Computed values

| Crystal | Symmetry | Case | Functional | Remark | Highest zone-center phonon [cm-1] |
|---|---|---|---|---|---|
| ZnCN2 | I-42d | - | GGA-PBEsol | without LO-TO splitting | 2090 |
| PbZn3S3Te | P3m1 | on the lattice of HgZn3S3Te | GGA-PBEsol | without LO-TO splitting | 369 |
| NbNi2Sn | Fm-3m | - | PET-OMat-S (machine-learned potential) | without LO-TO splitting | 183 |
| Rb3Ag3Sb2 | R-3m | - | r²SCAN | without LO-TO splitting | 197 |